Calculated properties

Cl substituting for Ru at the Σ7 (321)[-111] symmetric tilt grain boundary in CsCl-type RuAl, 1.0 solute atoms per nm² by DFT (r2SCAN) → d_min(Cl-Ru) 2.39 Å, d_min(Cl-Al) 2.51 Å, Bader-analysis charge state of the chlorine solute (negative = electrons gained) -0.87 e, dilation normal to the GB plane relative to the clean GB 0.11 Å